{"formula": "AlIr", "sg": "Pm", "case": "on the lattice of AgAl", "xc": "r2SCAN+SOC", "remark": "doubtful: the average over energy may be far from the value at the Fermi level itself, and can even change the other way", "density of states within about 0.2 eV of the Fermi energy [states/eV per atom]": 0.388}
{"formula": "Hg8S3SeTe4", "sg": "P3m1", "xc": "Stillinger-Weber (force field)", "volume per atom [A^3/atom]": 29.5}
{"formula": "YLiRb2I6", "sg": "Fm-3m", "xc": "r2SCAN", "formation enthalpy [eV/atom]": -1.76}
{"formula": "wurtzite BeS", "xc": "HSE06+BSE", "remark": "doubtful: the reference from which the result counts may be unsound", "E_b (lowest direct exciton) [eV]": 0.412}
{"formula": "Cu2AgPt", "sg": "P4mm", "case": "on the lattice of NiAgCu2", "xc": "PBEsol", "density of states within about 0.2 eV of the Fermi energy [states/eV per atom]": 0.341, "Fermi velocity averaged over the Fermi surface [10⁵ m/s]": 8.065, "Drude plasma energy ħω_p averaged over directions [eV]": 7.212, "ω_p (basal plane) [eV]": 7.417, "ħω_p,c [eV]": 6.784, "product of resistivity and electron mean free path, averaged over directions [10⁻¹⁶ Ω m²]": 8.421}
{"formula": "Sc3LuS4F4", "sg": "I4mm", "case": "+1.5% biaxial strain in the (110) plane", "xc": "HISS+SOC", "volume per atom [A^3/atom]": 14.3}
{"formula": "3R-CuYO2", "case": "+2% uniaxial strain along [11-20]", "xc": "HSE06", "calculated band gap [eV]": 3.84, "lab value": "unstrained CuYO2 (phase not stated): optical gap = 3.5 eV"}
{"formula": "Ba", "sg": "Cmcm", "xc": "HSE06", "lowest zone-center optical phonon frequency (negative if imaginary) [cm-1]": 22.94}